Computed values

DFT (LDA) run on NiMg (space group Pm-3m, no. 221), (110) surface, 10.6 Å thick film finished: surface energy per unit area = 1.38 J/m²
MACE-MPA-0 (machine-learned potential) run on PbSiC2 (space group R3m, no. 160), (11-20) surface, 6.8 Å thick film finished: surface energy per unit area = 0.07 J/m²
DFT (PBE) run on TiTaSi4 (space group F222, no. 22), (110) surface, 6.3 Å thick film finished: surface energy per unit area = 2.42 J/m²
DFT (PBE) run on zinc-blende boron arsenide, (110) surface, 5.1 Å thick film finished: surface energy per unit area = 1.49 J/m²
DFT (PBE) run on NbWGe2Si2 (space group Amm2, no. 38), (010) surface, 4.7 Å thick film finished: surface energy per unit area = 1.73 J/m²
DFT (PBEsol) run on Rb2PdC2 (space group P-3m1, no. 164), (11-20) surface, 5.3 Å thick film finished: surface energy per unit area = 0.23 J/m²
MS2 run on scheelite-type PbWO4 (space group I41/a), (001) surface, 6.0 Å film (remark: doubtful: it includes the strain energy of another functional's geometry) finished: surface energy per unit area = 0.37 J/m²
DFT (PBEsol) run on ramsdellite MnO2 (space group Pnma), (001) surface, 9.2 Å film (remark: not the ground state) finished: surface energy per unit area = 0.71 J/m²
PET-OMAD-S (machine-learned potential) run on beta-silicon nitride, (0001) surface, 5.8 Å thick film finished: surface energy per unit area = 2.74 J/m² [measured: Si3N4 (phase not stated): mean surface energy 1.8 J/m² (clean powder surface)]
EAM (force field) run on Fe3CoPtNi (space group P3m1, no. 156), (11-20) surface, 7.9 Å thick film finished: surface energy per unit area = 2.13 J/m²
RPBE run on gamma-CuBr (space group F-43m), (110) surface, 4.0 Å film (remark: doubtful: it includes the strain energy of another functional's geometry) finished: surface energy per unit area = -0.03 J/m²
DFT (PBEsol) run on Mg2Hg2ZnTe5 (space group Cm), (010) surface, 9.0 Å film finished: surface energy per unit area = 0.26 J/m²
WC run on gallium nitride, (11-20) surface, 14.3 Å thick film (remark: doubtful: it includes the strain energy of another functional's geometry) finished: surface energy per unit area = 1.93 J/m²
DFT (PBEsol) run on TiVGe2 (space group Imm2, no. 44), (100) surface, 4.8 Å thick film finished: surface energy per unit area = 1.79 J/m²
SCAN run on ordered AlAs0.5Sb0.5 (space group R3m, no. 160), (11-20) surface, 8.5 Å thick film (remark: doubtful: it includes the strain energy of another functional's geometry) finished: surface energy per unit area = 0.69 J/m²
AM05 run on HfSnS4 (space group Pc, no. 7), (010) surface, 6.3 Å thick film (remark: doubtful: it includes the strain energy of another functional's geometry) finished: surface energy per unit area = 0.38 J/m²
PET-OMat-S (machine-learned potential) run on Ag2LiCl2Br (space group P3m1, no. 156), (11-20) surface, 3.8 Å thick film finished: surface energy per unit area = 0.04 J/m²
DFT (PBE) run on Zn2Al5 (space group C2/m), (100) surface, 4.7 Å film finished: surface energy per unit area = 0.80 J/m²
RPBE run on rhombohedral bismuth, (10-11) surface, 15.1 Å thick film (remark: doubtful: it includes the strain energy of another functional's geometry) finished: surface energy per unit area = 0.18 J/m² [measured: Bi (phase not stated): mean surface energy 0.55 J/m² (523 K)]
DFT (LDA) run on ordered Sn0.5Si0.5O2 (space group I-4, no. 82), (100) surface, 13.1 Å thick film finished: surface energy per unit area = 0.86 J/m²
RPBE run on NaCl-type lithium iodide, (110) surface, 10.5 Å thick film (remark: doubtful: it includes the strain energy of another functional's geometry) finished: surface energy per unit area = 0.12 J/m²
MACE-MPA-0 (machine-learned potential) run on MnNiTe2 (space group P-3m1), (10-10) surface, 10.5 Å film finished: surface energy per unit area = 0.23 J/m²
CHGNet 0.3.0 (machine-learned potential) run on MgZn2S3 (space group Cm, no. 8), (010) surface, 11.5 Å thick film finished: surface energy per unit area = 0.40 J/m²
DFT (PBE) run on ScAlSb2 (space group R3m, no. 160), (11-20) surface, 6.7 Å thick film (remark: doubtful: the cell's symmetry or starting geometry may have kept it from a lower structure) finished: surface energy per unit area = 0.57 J/m²
vdW-DF-cx run on InGaS3 (space group R32, no. 155), (10-10) surface, 3.7 Å thick film (remark: doubtful: it includes the strain energy of another functional's geometry) finished: surface energy per unit area = 0.25 J/m²
DFT (PBE) run on LiAgH3 (space group R3c), (11-20) surface, 10.0 Å film finished: surface energy per unit area = 0.23 J/m²
SevenNet-l3i5 (machine-learned potential) run on C11b tungsten disilicide, (001) surface, 11.7 Å thick film finished: surface energy per unit area = 1.84 J/m²
MACE-MPA-0 (machine-learned potential) run on vanadium nitride (space group F-43m, no. 216), (110) surface, 13.8 Å thick film finished: surface energy per unit area = 1.10 J/m²
DFT (PBE) run on B20 nickel monosilicide (space group P213, no. 198), (001) surface, 6.8 Å thick film finished: surface energy per unit area = 0.88 J/m²
PET-OMat-S (machine-learned potential) run on chalcopyrite copper gallium diselenide (space group I-42d, no. 122), (110) surface, 10.0 Å thick film finished: surface energy per unit area = 0.32 J/m²
DFT (PBEsol) run on Ni3Sn4 (space group C2/m, no. 12), (001) surface, 15.0 Å thick film finished: surface energy per unit area = 1.09 J/m²
DFT (PBEsol) run on beta-beryllium oxide, (001) surface, 4.0 Å thick film finished: surface energy per unit area = 2.00 J/m²